First-principles data

Q: What does r2SCAN + T-matrix and Boltzmann transport give for the point defect Al_{Si} in β-Si3N4 (charge state -1, free-carrier scattering neglected, defect concentration 1 × 10²⁰ cm⁻³, directionally averaged) (remark: this method missed its lab check on dopants that give free carriers; the defect's scattering is probably a little low; this method makes the pure crystal's conductivity far too high)?
A: The 300 K thermal resistivity rise due to defects is 1.2 m K/kW.